Calculated properties

Q: What does rev-vdW-DF2 give for CHOH adsorbed on Ru(0001) precovered with 2.9 tmm per nm² (1.02 nm² cell, tmm: trimethylenemethane) (remark: an adsorbed state may be short-lived)?
A: The net charge of the adsorbed species by Bader analysis is -0.44 e, the work function change upon adsorption, ΔΦ is -0.06 eV and the harmonic ν_max of the adsorbate is 3489 cm^-1.

Task: estimate the rev-vdW-DF2 result for HF on Si-terminated C54 TiSi2(111) with a preadsorbed fluorine density of 15.4 × 10¹⁴ atoms/cm² (A = 1.36 nm²) (remark: the surface itself rearranges; the layer rearranges into a lower form than its reference; the layer has a lower arrangement that the search missed; may include a further rebuilding of the surface).
Answer: net charge of the adsorbed species by Bader analysis -0.01 e, work function change upon adsorption, ΔΦ 0.04 eV and harmonic ν_max of the adsorbate 3721 cm^-1

Q: What does rev-vdW-DF2 give for atomic Al adsorbed on Al/Rh-terminated RhAl(110) precovered with 5.9 Al(CH3) per nm² (1.01 nm² cell)?
A: The net charge of the adsorbed species by Bader analysis is 0.58 e, the work function change upon adsorption, ΔΦ is 0.14 eV and the harmonic ν_max of the adsorbate is 267 cm^-1.

Task: estimate the r2SCAN+rVV10 result for N2O on chlorine-terminated monoclinic HfO2(-111) with terminal and bridging Cl densities of 2.3 and 6.9 per nm² (molecular adsorbate, areal density 0.76 nm⁻²).
Answer: net charge of the adsorbed species by Bader partitioning -0.01 e and vacuum energy level shift on adsorption -0.02 eV

Task: estimate the rev-vdW-DF2 result for H2 adsorbed on Mo(321) precovered with 2.4 (Cp) per nm² (1.67 nm² cell) (remark: the layer has a lower arrangement that the search missed).
Answer: net charge of the adsorbed species by Bader analysis -0.23 e, work function change upon adsorption, ΔΦ 0.01 eV and harmonic ν_max of the adsorbate 2215 cm^-1

Task: estimate the rev-vdW-DF2 result for SiCl2SiCl3(ads) on Si-terminated t-WSi2(112) (N precoverage = 4.8 nm⁻²) (A = 1.24 nm²) (remark: the surface itself rearranges; the layer rearranges into a lower form than its reference).
Answer: net charge of the adsorbed species by Bader analysis -0.23 e, work function change upon adsorption, ΔΦ 0.40 eV and harmonic ν_max of the adsorbate 571 cm^-1

Q: What does rev-vdW-DF2 give for Cu(CF3C(O)CC(CF3)O)(cod) adsorbed on Al/Cu-terminated η2-CuAl(001) (axes b < c < a) (cod: 1,5-cyclooctadiene) (remark: some starts fell apart, so it may be short-lived)?
A: The net charge of the adsorbed species by Bader analysis is -1.58 e, the work function change upon adsorption at one adsorbate per 1.48 nm² is -0.11 eV and the harmonic ν_max of the adsorbate is 3063 cm^-1.

Task: estimate the r2SCAN+rVV10 result for ZrCl4 on α-quartz SiO2(0001) with a surface F density of 9.7 nm⁻² (molecular adsorbate, areal density 0.70 nm⁻²).
Answer: net charge of the adsorbed species by Bader partitioning 0.03 e and vacuum energy level shift on adsorption 0.31 eV

Q: What does rev-vdW-DF2 give for AlClI on θ-CuAl2(101), Al/Cu termination?
A: The net charge of the adsorbed species by Bader analysis is 0.04 e, the work function change upon adsorption at one adsorbate per 1.41 nm² is 0.29 eV and the harmonic ν_max of the adsorbate is 504 cm^-1.

Task: estimate the r2SCAN+rVV10 result for ZnEt2 adsorbed on GaN(0001), with three F for every four top Ga atoms (molecular adsorbate, areal density 0.95 nm⁻²) (remark: the slab has an unscreened polarization field; at best metastable, as a reacted form is lower in r2SCAN+rVV10; a bond of the surface opens).
Answer: net charge of the adsorbed species by Bader partitioning 0.65 e and vacuum energy level shift on adsorption -1.10 eV

Q: What does rev-vdW-DF2 give for Ti(CH3NCH2)(N(CH3)2)2Cp adsorbed on Si-terminated TiSi(210) (axes b < c < a) (remark: some starts fell apart, so it may be short-lived)?
A: The net charge of the adsorbed species by Bader analysis is -0.53 e and the work function change upon adsorption at one adsorbate per 1.95 nm² is -0.91 eV.

Task: estimate the rev-vdW-DF2 result for SiH3SiHSiH3 adsorbed on Ru/Si-terminated CsCl-type RuSi(110) precovered with 6.2 CO per nm² (0.97 nm² cell) (remark: an adsorbed state may be short-lived).
Answer: net charge of the adsorbed species by Bader analysis 0.14 e, work function change upon adsorption, ΔΦ -0.29 eV and harmonic ν_max of the adsorbate 2290 cm^-1